Computed values

compound  symmetry  system  functional  remark  result  experiment
wolframite nickel tungstate  -  -  Boltzmann equation in the hybrid HSE06  without scattering by spins  κ_L anisotropy (max/min) at 300 K from the HSE06 phonon BTE 1.85; κ_L along the lowest-κ direction at 300 K (HSE06, BTE) 5.68 W/(m K); κ_l,avg (HSE06, T = 300 K) 7.8 W/(m K)  -
ZnIr2Se4  Fd-3m  temperature: 300  r2SCAN+rVV10  -  c-axis phonon thermal conductivity κ_ph at T = 300 K (Boltzmann transport equation, r²SCAN meta-GGA) 18.90 W/(m K)  -
tetragonal Cu4Si5S8(101) surface  I-4m2  -  r2SCAN  may be polar  γ_surf 0.5 J m-2  -
tetragonal Au4Be3  P4/mmm  -  r2SCAN  -  ρ 13.82 g cm⁻³; cohesive energy of the solid 3.67 eV per atom; electronic density of states at the Fermi level N(E_F) 0.236 per eV per atom  -
rhombohedral Ti4SiN3  R-3m  -  r2SCAN  -  electrical resistivity of a square nanowire 8 nm wide at 300 K (r2SCAN) 42.6 micro-ohm cm  -
rhombohedral Al4V2O11  R32  -  r2SCAN+D4  -  G-modulus 57.2 GPa; Young modulus 138 GPa  -
monoclinic SbBrF2  P21/c  -  r2SCAN+D4  -  ρ 4.09 g cm⁻³; E_hull (compound itself excluded from the hull) 49 meV/atom  -
triclinic Bi7Pt10O24  P1  -  r2SCAN, intrinsic part, bands filled at 300 K  -  spin Hall conductivity σ_SH from the r2SCAN meta-GGA 319 ħ/e S/cm; σ_SH (r2SCAN, spin ∥ spin current) 436 ħ/e S/cm  -
orthorhombic Sc3MgAl7Ge(113) surface  Pmmm  -  r2SCAN  -  WF 4.2 eV  -
monoclinic AlCrP2O2N4  P21/m  -  HSE06  -  calculated smallest direct gap 4.15 eV  -
B2 VRu  Pm-3m  -  r2SCAN  -  calculated band gap 0.0 eV  band gap 0 eV (CsCl type, a metal, no gap)
CaSb2O4  P42/mbc  -  r2SCAN  -  ρ 4.40 g cm⁻³; E_hull (compound itself excluded from the hull) 52 meV/atom; cohesive energy of the solid 4.62 eV per atom  -
hexagonal BaPtO3 (barium platinate)  P63cm  temperature: 300  r2SCAN  -  c-axis phonon thermal conductivity κ_ph at T = 300 K (Boltzmann transport equation, r²SCAN meta-GGA) 22.50 W/(m K)  -
tetragonal Ag2MgGeTe4  I-42m  temperature: 900, bands: hse06, carriers: holes, doping: 19  strained cells' levels (r2SCAN, without spin-orbit coupling)  -  deformation potential E_def of the valence band 1.9 eV  -
Na4Ca4Mn8Sn3Sb5  P4mm  (001) surface  r2SCAN  -  γ_surf 0.2 J m-2  -
Zr2Mo  P-3m1  -  r2SCAN+D4  -  ρ 7.78 g cm⁻³; E_hull (compound itself excluded from the hull) 127 meV/atom; electronic density of states at the Fermi level N(E_F) 0.92 per eV per atom  -